Relaxed structures from a DFT study of these cases:
- tetrakis(dimethylamido)hafnium adsorbed on a full inhibitor layer of butyltrihydroxysilane (bound by Si(nBu)(OH)3 + OH* → SiC4H11O3* + H2O; 4.2 per nm²) on amorphous HfO2 with 6.7 OH per nm²
- the reaction [C4H10O3Si]H* + Hf(NMe2)4 → [C4H10O3Si]Hf(NMe2)3* + HNMe2 (Hf(NMe2)4 = tetrakis(dimethylamido)hafnium) at a full inhibitor layer of butyltrihydroxysilane (bound by Si(nBu)(OH)3 + OH* → SiC4H11O3* + H2O; 4.2 per nm²) on amorphous HfO2 with 6.7 OH per nm²
- the reaction Hf(NMe2)4 → HfC8H24N4(H)* (in which the surface's O-H bond parts, with what it took from the surface in brackets; Hf(NMe2)4 = tetrakis(dimethylamido)hafnium) at a full inhibitor layer of butyltrihydroxysilane (bound by Si(nBu)(OH)3 + OH* → SiC4H11O3* + H2O; 4.2 per nm²) on amorphous HfO2 with 6.7 OH per nm²
- the reaction O-H* + Hf(NMe2)4 → O-Hf(NMe2)3* + HNMe2 (Hf(NMe2)4 = tetrakis(dimethylamido)hafnium) at a full inhibitor layer of butyltrihydroxysilane (bound by Si(nBu)(OH)3 + OH* → SiC4H11O3* + H2O; 4.2 per nm²) on amorphous HfO2 with 6.7 OH per nm²
- tetrakis(dimethylamido)hafnium adsorbed on a full inhibitor layer of butyltrihydroxysilane (bound by Si(nBu)(OH)3 + OH* → SiC4H11O3* + H2O; 4.2 per nm²), less one molecule per cell, on amorphous HfO2 with 6.7 OH per nm²
- the reaction Hf(NMe2)4 → HfC8H24N4(H)* (in which the surface's O-H bond parts, with what it took from the surface in brackets; Hf(NMe2)4 = tetrakis(dimethylamido)hafnium) at a full inhibitor layer of butyltrihydroxysilane (bound by Si(nBu)(OH)3 + OH* → SiC4H11O3* + H2O; 4.2 per nm²), less one molecule per cell, on amorphous HfO2 with 6.7 OH per nm²
- the reaction [C4H10O3Si]H* + Hf(NMe2)4 → [C4H10O3Si]Hf(NMe2)3* + HNMe2 (Hf(NMe2)4 = tetrakis(dimethylamido)hafnium) at a full inhibitor layer of butyltrihydroxysilane (bound by Si(nBu)(OH)3 + OH* → SiC4H11O3* + H2O; 4.2 per nm²), less one molecule per cell, on amorphous HfO2 with 6.7 OH per nm²
- the reaction O-H* + Hf(NMe2)4 → O-Hf(NMe2)3* + HNMe2 (Hf(NMe2)4 = tetrakis(dimethylamido)hafnium) at a full inhibitor layer of butyltrihydroxysilane (bound by Si(nBu)(OH)3 + OH* → SiC4H11O3* + H2O; 4.2 per nm²), less one molecule per cell, on amorphous HfO2 with 6.7 OH per nm²

They can include metastable forms and reference structures, such as a clean host or a free molecule. Learned potentials proposed many of the starting structures, and made any amorphous part.

A slab (C20H64Hf28O73Si5), relaxed in r2SCAN+rVV10 with the first 49 atoms held:
190
Lattice="11.0452 0 0 -0.3012 10.8186 0 0 0 32.5" pbc="T T F"
H 3.936 6.808 6
O 4.147 7.473 6.655
H 0.503 1.544 7.021
H 2.618 3.776 7.005
O 1.034 0.885 7.479
O 1.971 3.436 7.627
H 6.892 8.544 7.691
O 1.544 9.102 7.869
O 9.528 8.735 8.066
Hf 3.057 7.979 8.209
H 4.377 10.627 8.22
O 2.018 6.307 8.3
O 4.565 9.685 8.312
O 6.901 8.257 8.61
Hf -0.088 9.996 8.559
O 10.165 4.413 8.75
Hf 2.333 1.742 8.914
O 4.261 1.958 8.916
Hf 1.026 4.792 8.981
H 6.879 6.044 8.958
O 9.872 0.572 9.287
O 6.962 5.309 9.578
O 7.571 2.533 9.751
Hf 8.725 8.243 9.782
O 1.72 0.124 9.932
Hf 5.617 9.168 10.042
O 1.548 3.061 10.13
Hf 8.717 4.309 10.109
O 3.958 7.954 10.117
Hf 5.618 2.347 10.356
O 9.403 6.454 10.389
O 10.53 9.066 10.431
O 5.564 0.263 10.567
Hf 8.797 1.012 10.78
O 7.66 9.826 10.836
O 0.983 5.385 10.872
O 5.046 4.194 10.951
O 6.887 7.56 10.973
O 9.74 2.813 11.216
Hf 6.206 5.764 11.69
O 1.466 8.172 11.661
Hf 0.733 10.249 11.7
Hf -0.152 6.857 11.828
Hf 0.517 3.438 11.92
O 7.726 4.499 11.956
O 4.279 2.079 12.061
O 6.846 1.814 12.203
Hf 3.387 7.977 12.179
O 5.192 9.052 12.168
O 10.042 0.15 12.214
O 1.056 1.481 12.333
O 4.171 6.144 12.358
O 2.886 10.22 12.52
O 10.281 5.045 12.639
Hf 5.223 0.325 12.662
O 9.36 8.104 12.742
Hf 4.003 3.954 12.774
Hf 7.342 8.75 12.762
O 2.038 4.118 13.149
O 6.714 6.938 13.463
Hf 7.45 3.181 13.585
O 5.769 4.345 13.595
O 6.696 10.497 13.603
O 0.514 9.831 13.75
Hf 10.82 1.057 13.928
O 0.342 6.887 13.925
O 8.884 1.753 14.102
O -0.032 3.129 14.14
O 2.897 8.14 14.23
O 3.82 2.876 14.595
Hf 2.39 10.228 14.587
O 4.505 0.286 14.66
Hf 10.184 5.099 14.658
Hf 10.069 8.543 14.671
O 8.156 4.76 14.757
O 7.946 8.768 14.867
O 1.677 1.19 14.989
H 5.614 5.082 15.015
Hf 1.852 3.363 15.107
O 6.634 1.948 15.219
Hf 8.051 0.289 15.266
O 3.199 5.191 15.299
Hf 7.392 6.724 15.346
Hf 1.91 6.759 15.341
O 9.705 10.504 15.279
O 9.391 6.792 15.566
O 0.798 5.045 15.792
O 5.745 5.575 15.89
Hf 4.81 1.888 15.966
O 0.523 8.168 16.168
H 0.754 1.484 16.575
H 8.605 4.093 16.595
H 1.025 8.882 16.619
O 2.378 9.821 16.596
O 0.441 2.381 16.798
O 9.558 4.049 16.774
O 8.917 1.472 16.924
O 2.985 3.177 16.93
O 6.769 10.252 17.029
Hf 4.129 5.036 17.096
O 3.019 6.91 17.122
O 6.893 7.592 17.174
Si 9.96 2.57 17.433
O 4.382 0.736 17.542
O 5.445 3.364 17.461
H 3.322 7.741 17.522
H 6.808 0.172 17.67
H 9.68 8.542 17.654
H 2.643 2.916 17.793
H 7.855 1.574 17.943
Si 7.285 8.939 17.98
Si 3.008 10.44 17.955
H 5.876 6.928 18.193
C 9.077 9.012 18.437
H 1.035 0.283 18.461
O 7.029 1.494 18.53
H 9.397 10.058 18.496
O 5.256 6.245 18.598
O 3.845 9.217 18.701
Si 6.192 2.861 18.837
O 3.41 4.766 19.049
H 7.019 4.937 18.983
H 9.292 6.281 18.98
C 1.944 0.248 19.073
O 7.293 4.038 19.193
H 5.48 9.245 19.223
C 10.14 2.571 19.275
H 1.151 3.286 19.336
H 2.151 1.286 19.362
H 3.43 8.639 19.375
O 6.436 9.082 19.359
H 10.338 1.527 19.559
H -0.038 4.519 19.649
H 2.24 6.942 19.578
H 9.183 2.828 19.735
H 7.774 6.828 19.677
C 0.198 3.465 19.844
Si 4.152 5.942 19.846
C 8.861 6.846 19.817
C 9.344 8.291 19.771
H 10.419 8.3 19.978
H 4.66 1.487 20.105
O 3.029 7.151 20.096
H 1.309 9.183 20.107
C 5.203 2.409 20.34
C 1.358 10.253 20.343
H 4.45 3.153 20.6
H 8.868 8.848 20.586
H 0.363 10.508 20.73
C 9.192 6.173 21.14
H 3.386 10.244 21.077
H 6.889 1.396 21.247
H 8.814 5.149 21.17
C 0.394 3.25 21.342
H 5.905 5.117 21.343
H 10.272 6.14 21.308
H 6.188 7.604 21.321
H 2.491 3.755 21.436
C 2.38 10.469 21.45
H 0.564 2.181 21.52
C 6.155 2.162 21.522
C 5.034 5.771 21.455
H 2.694 0.714 21.714
H 6.733 3.071 21.726
H 1.423 5.122 21.744
H 10.51 3.499 21.865
C 1.555 4.049 21.916
H 8.75 6.727 21.973
C 5.467 7.141 22.004
H 4.606 7.818 22.033
H 4.361 5.278 22.167
H 2.103 8.561 22.435
H 4.953 0.771 22.635
C 2.089 9.626 22.683
C 5.447 1.733 22.803
H 4.65 2.451 23.034
H 1.659 3.895 22.992
H 1.104 9.86 23.094
H 7.304 8.842 23.197
H 6.91 6.361 23.396
C 6.074 7.069 23.4
H 2.828 9.796 23.469
H 7.203 0.905 23.768
C 6.548 8.436 23.875
H 5.719 9.149 23.898
C 6.404 1.621 23.982
H 5.332 6.665 24.097
H 6.873 2.584 24.196
H 5.894 1.289 24.888
H 6.981 8.394 24.875

A slab (C20H64Hf28O73Si5), relaxed in r2SCAN+rVV10 with the first 49 atoms held:
190
Lattice="11.0452 0 0 -0.3012 10.8186 0 0 0 32.5" pbc="T T F"
H 3.936 6.808 6
O 4.147 7.473 6.655
H 0.503 1.544 7.021
H 2.618 3.776 7.005
O 1.034 0.885 7.479
O 1.971 3.436 7.627
H 6.892 8.544 7.691
O 1.544 9.102 7.869
O 9.528 8.735 8.066
Hf 3.057 7.979 8.209
H 4.377 10.627 8.22
O 2.018 6.307 8.3
O 4.565 9.685 8.312
O 6.901 8.257 8.61
Hf -0.088 9.996 8.559
O 10.165 4.413 8.75
Hf 2.333 1.742 8.914
O 4.261 1.958 8.916
Hf 1.026 4.792 8.981
H 6.879 6.044 8.958
O 9.872 0.572 9.287
O 6.962 5.309 9.578
O 7.571 2.533 9.751
Hf 8.725 8.243 9.782
O 1.72 0.124 9.932
Hf 5.617 9.168 10.042
O 1.548 3.061 10.13
Hf 8.717 4.309 10.109
O 3.958 7.954 10.117
Hf 5.618 2.347 10.356
O 9.403 6.454 10.389
O 10.53 9.066 10.431
O 5.564 0.263 10.567
Hf 8.797 1.012 10.78
O 7.66 9.826 10.836
O 0.983 5.385 10.872
O 5.046 4.194 10.951
O 6.887 7.56 10.973
O 9.74 2.813 11.216
Hf 6.206 5.764 11.69
O 1.466 8.172 11.661
Hf 0.733 10.249 11.7
Hf -0.152 6.857 11.828
Hf 0.517 3.438 11.92
O 7.726 4.499 11.956
O 4.279 2.079 12.061
O 6.846 1.814 12.203
Hf 3.387 7.977 12.179
O 5.192 9.052 12.168
O 10.02 0.153 12.227
O 1.038 1.479 12.328
O 4.167 6.145 12.354
O 2.878 10.226 12.512
O 10.28 5.045 12.632
Hf 5.218 0.324 12.655
O 9.376 8.098 12.731
Hf 4.011 3.958 12.78
Hf 7.349 8.731 12.752
O 2.045 4.115 13.155
O 6.712 6.93 13.461
Hf 7.46 3.178 13.587
O 5.775 4.341 13.597
O 6.687 10.482 13.588
O 0.502 9.84 13.751
Hf 10.791 1.065 13.938
O 0.359 6.878 13.925
O -0.024 3.138 14.143
O 8.887 1.785 14.172
O 2.904 8.16 14.247
O 3.828 2.887 14.614
Hf 10.197 5.103 14.648
Hf 2.373 10.247 14.576
O 4.499 0.294 14.657
Hf 10.073 8.553 14.672
O 8.163 4.763 14.756
O 7.964 8.748 14.818
O 1.658 1.215 14.977
H 5.606 5.114 15.032
Hf 1.86 3.356 15.108
O 6.645 1.945 15.229
Hf 7.987 0.215 15.262
O 3.247 5.244 15.3
Hf 1.909 6.755 15.338
O 9.683 10.516 15.303
Hf 7.411 6.729 15.357
O 9.413 6.795 15.555
O 0.811 5.035 15.788
O 5.757 5.592 15.907
Hf 4.83 1.881 15.964
O 0.545 8.181 16.156
H 8.616 4.051 16.446
H 0.676 1.442 16.637
H 1.021 8.904 16.619
O 2.323 9.92 16.589
O 9.55 4.071 16.724
O 0.429 2.355 16.863
O 6.868 10.242 16.912
O 2.97 3.211 16.951
Hf 4.144 5.037 17.129
O 8.959 1.53 17.163
O 2.876 6.837 17.236
O 6.993 7.586 17.196
O 5.451 3.351 17.483
H 9.749 8.671 17.543
O 4.407 0.768 17.578
Si 10.016 2.716 17.555
H 8.181 1.469 17.815
H 2.62 2.947 17.809
H 3.9 8.376 17.821
Si 7.356 9.033 17.897
Si 3.065 10.419 17.931
H 2.431 6.959 18.087
H 6.042 6.88 18.151
C 9.162 9.163 18.326
H 9.429 10.225 18.278
H 6.487 0.674 18.375
O 3.95 9.109 18.463
O 5.36 6.234 18.559
O 6.957 1.472 18.668
Si 6.073 2.845 18.915
H 9.78 6.572 18.909
H 0.849 10.616 18.954
O 3.475 4.83 19.082
H 7.064 4.83 19.078
H 5.579 9.19 19.189
C 2.164 0.069 19.278
O 7.248 3.918 19.324
O 6.542 9.144 19.319
H 2.153 1.161 19.397
C 10.218 3.045 19.359
H 0.218 3.339 19.529
H 9.613 3.928 19.579
C 9.595 8.578 19.675
H 8.317 6.853 19.845
C 9.393 7.072 19.807
H 3.546 8.091 19.773
H 10.663 8.788 19.83
Si 4.304 5.969 19.871
H 4.272 1.641 19.99
H 8.808 1.568 20.086
H 10.475 1.054 20.187
O 3.323 7.231 20.175
C 9.815 1.918 20.321
C 4.949 2.429 20.33
H 1.992 9.145 20.543
H 9.063 9.084 20.489
H 4.309 3.262 20.615
C 2.154 10.222 20.631
H 3.213 10.344 20.899
H 0.121 6.649 20.976
C 10.082 6.527 21.052
H 6.023 4.862 21.241
H 9.877 5.466 21.207
H 6.417 7.434 21.192
H 6.246 0.98 21.284
C 5.246 5.61 21.42
C 5.752 1.925 21.539
H 0.239 10.607 21.483
C 9.84 2.364 21.779
H 6.559 2.629 21.782
C 1.286 10.732 21.77
H 1.743 0.991 21.901
H 9.198 3.248 21.876
H 9.751 7.064 21.945
H 10.851 2.689 22.049
C 5.879 6.894 21.981
H 4.565 5.175 22.162
H 5.087 7.574 22.315
H 8.347 0.959 22.479
H 4.051 1.061 22.517
H 10.001 0.401 22.704
C 9.358 1.282 22.737
C 4.881 1.727 22.774
H 7.644 5.967 22.775
H 7.929 8.49 22.901
H 4.425 2.686 23.047
H 1.334 8.925 22.959
C 6.844 6.627 23.13
C 1.547 9.991 23.074
H 2.591 10.085 23.382
H 6.094 0.193 23.707
C 7.441 7.911 23.691
H 9.34 1.639 23.769
H 6.323 6.077 23.923
H 0.925 10.374 23.885
C 5.65 1.16 23.958
H 6.664 8.544 24.127
H 6.464 1.827 24.253
H 8.182 7.71 24.467
H 5.003 1.017 24.826

A slab (C20H64Hf28O73Si5), relaxed in r2SCAN+rVV10 with the first 49 atoms held:
190
Lattice="11.0452 0 0 -0.3012 10.8186 0 0 0 32.5" pbc="T T F"
H 3.936 6.808 6
O 4.147 7.473 6.655
H 0.503 1.544 7.021
H 2.618 3.776 7.005
O 1.034 0.885 7.479
O 1.971 3.436 7.627
H 6.892 8.544 7.691
O 1.544 9.102 7.87
O 9.528 8.735 8.066
Hf 3.057 7.979 8.209
H 4.377 10.627 8.22
O 2.018 6.307 8.3
O 4.565 9.685 8.312
O 6.901 8.257 8.61
Hf -0.088 9.996 8.559
O 10.165 4.413 8.75
Hf 2.333 1.742 8.914
O 4.261 1.958 8.916
Hf 1.026 4.792 8.981
H 6.879 6.044 8.958
O 9.872 0.572 9.287
O 6.962 5.309 9.578
O 7.571 2.533 9.751
Hf 8.725 8.243 9.782
O 1.72 0.124 9.932
Hf 5.617 9.168 10.042
O 1.548 3.061 10.13
Hf 8.717 4.309 10.109
O 3.958 7.954 10.117
Hf 5.618 2.347 10.356
O 9.403 6.454 10.389
O 10.53 9.066 10.431
O 5.564 0.263 10.567
Hf 8.797 1.012 10.78
O 7.66 9.826 10.836
O 0.983 5.385 10.872
O 5.046 4.194 10.951
O 6.887 7.56 10.973
O 9.74 2.813 11.216
Hf 6.206 5.764 11.69
O 1.466 8.172 11.661
Hf 0.733 10.249 11.7
Hf -0.152 6.857 11.828
Hf 0.517 3.438 11.92
O 7.726 4.499 11.956
O 4.279 2.079 12.061
O 6.846 1.814 12.203
Hf 3.387 7.977 12.179
O 5.192 9.052 12.168
O 10.016 0.153 12.231
O 1.036 1.478 12.324
O 4.167 6.146 12.357
O 2.879 10.227 12.507
O 10.28 5.045 12.631
Hf 5.219 0.324 12.655
O 9.376 8.098 12.729
Hf 7.351 8.735 12.749
Hf 4.013 3.957 12.78
O 2.048 4.114 13.158
O 6.711 6.931 13.457
Hf 7.459 3.177 13.586
O 5.776 4.344 13.594
O 6.688 10.485 13.586
O 0.502 9.842 13.751
Hf 10.794 1.068 13.939
O 0.359 6.878 13.925
O -0.021 3.14 14.142
O 8.89 1.791 14.174
O 2.9 8.163 14.249
O 3.837 2.896 14.625
Hf 10.196 5.102 14.647
Hf 2.374 10.255 14.57
O 4.501 0.295 14.659
Hf 10.072 8.554 14.673
O 8.163 4.761 14.753
O 7.965 8.752 14.814
O 1.665 1.225 14.964
H 5.607 5.101 15.034
Hf 1.862 3.359 15.113
O 6.647 1.949 15.231
Hf 7.992 0.219 15.258
O 3.246 5.25 15.314
Hf 7.406 6.727 15.348
Hf 1.906 6.756 15.342
O 9.686 10.518 15.307
O 9.406 6.795 15.55
O 0.807 5.036 15.791
O 5.762 5.577 15.908
Hf 4.833 1.879 15.972
O 0.529 8.172 16.165
H 8.613 4.041 16.436
H 1.003 8.905 16.615
O 2.284 9.935 16.578
H 0.669 1.437 16.652
O 9.544 4.069 16.724
O 0.428 2.357 16.856
O 6.864 10.259 16.902
O 2.968 3.218 16.963
Hf 4.151 5.037 17.142
O 8.973 1.525 17.182
O 6.965 7.604 17.171
O 2.862 6.836 17.252
O 5.451 3.342 17.498
O 4.383 0.764 17.58
Si 10.02 2.723 17.561
H 9.711 8.581 17.647
H 8.193 1.459 17.828
H 2.62 2.935 17.815
H 3.802 8.352 17.81
Si 7.318 9.045 17.892
Si 3.028 10.422 17.922
H 2.39 6.921 18.091
H 6.062 6.889 18.096
H 6.497 0.656 18.424
O 3.896 9.096 18.436
C 9.111 9.117 18.39
H 9.439 10.161 18.353
O 5.386 6.24 18.529
O 6.967 1.466 18.679
Si 6.084 2.839 18.926
H 0.808 10.64 18.937
H 7.097 4.822 19.111
O 3.507 4.861 19.108
H 9.477 6.466 19.12
H 5.5 9.185 19.125
C 2.127 0.066 19.272
O 7.275 3.899 19.321
O 6.46 9.158 19.287
H 2.136 1.154 19.424
C 10.262 3.07 19.36
H 0.278 3.317 19.505
H 9.705 3.983 19.585
H 7.909 6.976 19.734
H 3.579 8.102 19.775
C 9.399 8.518 19.775
Si 4.377 5.993 19.872
C 8.989 7.055 19.909
H 4.293 1.619 19.988
H 10.472 8.601 19.996
H 10.426 1.067 20.184
H 8.795 1.692 20.157
O 3.437 7.263 20.25
C 9.833 1.974 20.345
C 4.96 2.413 20.341
H 1.908 9.103 20.487
H 8.877 9.102 20.541
H 4.311 3.239 20.625
C 2.098 10.173 20.605
H 3.16 10.255 20.873
H 6.32 1.004 21.27
H 6.028 4.765 21.262
C 9.314 6.483 21.28
H 8.952 5.458 21.382
C 5.353 5.612 21.394
H 5.998 6.49 21.542
H 10.392 6.479 21.464
H 0.198 10.598 21.475
C 5.758 1.902 21.55
C 9.96 2.42 21.797
H 6.51 2.645 21.849
C 1.251 10.679 21.76
H 1.746 0.928 21.918
H 9.401 3.355 21.917
H -0.039 2.664 22.018
H 8.844 7.079 22.067
H 4.125 0.841 22.447
H 3.777 4.588 22.479
H 8.386 1.164 22.589
C 4.484 5.411 22.642
H 9.988 0.451 22.726
C 4.87 1.584 22.748
C 9.435 1.39 22.788
H 3.869 6.302 22.81
H 1.245 8.843 22.906
H 4.305 2.48 23.025
C 1.491 9.899 23.044
H 2.539 9.953 23.351
H 6.199 0.16 23.703
H 5.95 4.249 23.697
H 9.508 1.751 23.816
C 5.308 5.116 23.89
H 0.883 10.282 23.866
C 5.649 1.072 23.951
H 5.985 5.958 24.074
H 6.378 1.812 24.291
H 4.988 0.847 24.789
H 3.796 3.995 24.964
C 4.448 4.858 25.118
H 3.81 5.717 25.336
H 5.056 4.66 26.003

A slab (C28H88Hf29N4O73Si5), relaxed in r2SCAN+rVV10 with the first 49 atoms held:
227
Lattice="11.0452 0 0 -0.3012 10.8186 0 0 0 37.5" pbc="T T F"
H 3.936 6.808 6
O 4.147 7.473 6.655
H 0.503 1.544 7.021
H 2.618 3.776 7.005
O 1.034 0.885 7.479
O 1.971 3.436 7.627
H 6.892 8.544 7.691
O 1.544 9.102 7.87
O 9.528 8.735 8.066
Hf 3.057 7.979 8.209
H 4.377 10.627 8.22
O 2.018 6.307 8.3
O 4.565 9.685 8.312
O 6.901 8.257 8.61
Hf -0.088 9.996 8.559
O 10.165 4.413 8.75
Hf 2.333 1.742 8.914
O 4.261 1.958 8.916
Hf 1.026 4.792 8.981
H 6.879 6.044 8.958
O 9.872 0.572 9.287
O 6.962 5.309 9.578
O 7.571 2.533 9.751
Hf 8.725 8.243 9.782
O 1.72 0.124 9.932
Hf 5.617 9.168 10.042
O 1.548 3.061 10.13
Hf 8.717 4.309 10.109
O 3.958 7.954 10.117
Hf 5.618 2.347 10.356
O 9.403 6.454 10.39
O 10.53 9.066 10.431
O 5.564 0.263 10.567
Hf 8.797 1.012 10.78
O 7.66 9.826 10.836
O 0.983 5.385 10.872
O 5.046 4.194 10.951
O 6.887 7.56 10.973
O 9.74 2.813 11.216
Hf 6.206 5.764 11.69
O 1.466 8.172 11.661
Hf 0.733 10.249 11.7
Hf -0.152 6.857 11.828
Hf 0.517 3.438 11.92
O 7.726 4.499 11.956
O 4.279 2.079 12.061
O 6.846 1.814 12.203
Hf 3.387 7.977 12.179
O 5.192 9.052 12.168
O 10.018 0.159 12.235
O 1.035 1.48 12.318
O 4.173 6.142 12.362
O 2.876 10.232 12.493
Hf 5.218 0.319 12.644
O 10.285 5.042 12.626
O 9.37 8.092 12.713
Hf 7.363 8.737 12.73
Hf 4.027 3.946 12.811
O 2.069 4.072 13.172
O 6.701 6.928 13.438
O 6.714 10.498 13.525
Hf 7.478 3.177 13.567
O 5.788 4.327 13.612
O 0.507 9.848 13.751
Hf 10.829 1.085 13.947
O 0.342 6.893 13.933
O 8.918 1.806 14.157
O -0.005 3.163 14.165
O 2.886 8.179 14.253
O 4.522 0.248 14.643
Hf 10.222 5.131 14.642
Hf 2.373 10.26 14.558
O 8.172 4.764 14.736
Hf 10.078 8.534 14.671
O 3.862 2.868 14.753
O 7.968 8.755 14.794
O 1.688 1.254 14.957
H 5.621 5.003 15.1
Hf 8.02 0.217 15.182
O 6.672 1.952 15.195
Hf 1.876 3.391 15.164
O 3.244 5.229 15.291
Hf 7.379 6.697 15.295
O 9.706 10.517 15.3
Hf 1.968 6.785 15.444
O 9.367 6.793 15.568
O 0.797 5.084 15.818
Hf 4.903 1.779 15.99
O 5.781 5.514 15.95
O 0.464 8.16 16.203
H 8.589 4.01 16.314
H 0.942 8.924 16.599
O 2.145 9.981 16.569
H 0.62 1.361 16.684
O 9.49 3.984 16.696
O 6.669 10.331 16.719
O 0.325 2.269 16.857
O 6.804 7.677 17.048
O 8.857 1.416 17.141
O 2.74 3.523 17.133
Hf 4.1 5.182 17.188
O 2.994 6.916 17.219
Si 9.897 2.616 17.519
O 5.297 3.264 17.507
O 4.369 0.614 17.588
Si 7.034 9.145 17.746
H 9.446 9.525 17.662
H 8.068 1.351 17.773
H 6.197 6.942 17.923
H 3.242 8.123 17.927
Si 2.878 10.411 17.937
H 2.329 3.235 17.951
C 8.759 9.16 18.434
O 5.631 6.226 18.529
H 0.149 7.645 18.568
H 9.032 8.112 18.599
O 3.423 8.967 18.569
H 6.358 0.589 18.664
O 6.886 1.406 18.701
H 7.06 4.768 18.746
H 0.614 5.412 18.736
H 5.07 9.222 18.782
H 0.974 0.227 18.891
Si 6.049 2.821 18.877
H 2.161 1.498 18.972
O 6.017 9.305 19.027
O 7.289 3.885 19.071
C 2.021 0.424 19.154
C 10.122 3.061 19.303
H 9.775 4.097 19.296
O 3.68 5.048 19.308
H 0.165 3.108 19.436
H 2.218 6.84 19.387
H 1.003 8.845 19.543
H 8.752 0.117 19.619
C 0.502 7.884 19.575
C 8.936 9.965 19.723
C 0.802 5.538 19.808
H 3.824 8.105 19.823
Si 4.794 6.024 19.939
H 9.999 10.178 19.902
N 1.438 6.845 20.044
H 4.388 1.642 20.116
H 1.461 4.739 20.138
H -0.15 5.5 20.332
H 10.707 7.941 20.263
H 8.47 2.179 20.407
C 5.021 2.495 20.385
C 9.526 2.402 20.546
O 4.06 7.421 20.523
H 4.336 3.317 20.589
C 2.225 0.169 20.654
H 10.013 1.448 20.746
H 7.322 9.031 20.772
H 2.973 10.772 20.882
H 6.659 4.863 20.995
C 8.368 9.275 20.956
H 1.365 10.096 20.966
H 0.813 1.708 21.12
H 8.887 8.32 21.105
H 2.474 2.163 21.397
C 5.83 5.462 21.375
H 6.267 1.133 21.518
C 1.762 1.341 21.513
H 4.837 9.392 21.474
C 5.858 2.144 21.626
H 9.103 4.23 21.571
H 6.721 2.812 21.708
C 9.704 3.328 21.746
H 10.746 3.661 21.771
H 7.007 7.228 21.845
H 5.196 4.775 21.94
H 8.192 0.225 22.099
H 1.538 4.404 22.183
Hf 2.435 7.288 22.172
C 8.48 10.131 22.204
H -0.101 5.887 22.257
C 6.36 6.51 22.355
H 9.514 10.433 22.385
H 9.712 7.115 22.541
C 4.667 9.538 22.539
H 4.428 10.59 22.717
H 4.157 1.617 22.82
H 5.527 7.091 22.758
C 5.048 2.243 22.912
C 10.647 6.688 22.934
C 1.586 0.965 22.974
H 4.671 3.265 22.998
N 3.617 8.678 23.047
H 0.758 0.263 23.079
H 8.328 2.362 23.119
C 9.357 2.717 23.094
C 2.065 4.462 23.137
H 8.035 5.392 23.12
N 0.639 7.693 23.078
H 5.617 9.333 23.054
H 8.123 9.607 23.094
H 2.635 3.534 23.234
N 2.953 5.609 23.186
H 10.001 1.866 23.316
H 2.478 0.472 23.369
C 7.127 5.865 23.508
H 1.368 1.829 23.605
H 9.476 3.447 23.9
H 1.316 4.476 23.944
H 6.523 5.051 23.925
H 10.402 6.217 23.898
H 10.338 9.099 23.902
H 6.29 0.905 24.095
C 0.253 8.618 24.123
C 5.808 1.883 24.18
H 8.107 7.663 24.23
H 0.996 9.398 24.256
H 6.589 2.616 24.394
C 3.711 5.573 24.423
H 4.255 4.624 24.522
H 4.439 6.379 24.466
C 3.51 8.843 24.488
C 7.486 6.849 24.612
H 3.226 9.869 24.761
H 2.771 8.165 24.92
H 5.141 1.851 25.045
H 6.586 7.3 25.042
H 4.477 8.638 24.972
H 0.13 8.094 25.086
H 3.052 5.654 25.302
H 8.035 6.367 25.423
